[a test of r²SCAN's magnetic order (no splitting calculated)] Mg2ScCr3O8 in C2: mean AM spin splitting at the HSE06 level = 0.000 eV
[a test of r²SCAN's magnetic order (no splitting calculated)] LiCrSe2 in P63mc: mean AM spin splitting at the HSE06 level = 0.000 eV
[a test of r²SCAN+rVV10's magnetic order (no splitting calculated)] TlCoCl3 in P63/mmc: mean AM spin splitting at the HSE06 level = 0.000 eV
[a test of r²SCAN+U's magnetic order (no splitting calculated)] MoF3 in Fd-3m: mean AM spin splitting at the HSE06 level = 0.000 eV
[a test of r²SCAN+U's magnetic order (no splitting calculated)] Li3MnO4 in Pmn21: mean AM spin splitting at the HSE06 level = 0.000 eV
[a study of an altermagnet's splitting in HSE06 (with r²SCAN+U's k-mesh correction)] Mn2CrF6 in P42/mnm: mean AM spin splitting at the HSE06 level = 0.081 eV
[a study of an altermagnet's splitting in HSE06 (with r²SCAN+U's k-mesh correction)] Ni2TiO4 in Cmmm (remark: from a coarse k-mesh): mean AM spin splitting at the HSE06 level = 0.068 eV
[a study of an altermagnet's splitting in HSE06 (with r²SCAN+rVV10's k-mesh correction)] CuBr2 in Pbca (remark: from a coarse k-mesh): mean AM spin splitting at the HSE06 level = 0.042 eV